First-principles data

Calculations on Pb6S5Te (space group C2/m) with HSE06 yield a calculated min. direct gap of 0.919 eV. With PBEsol, we obtain for MgZn3Se4 (space group P-4m2) a calculated min. direct gap of 1.482 eV.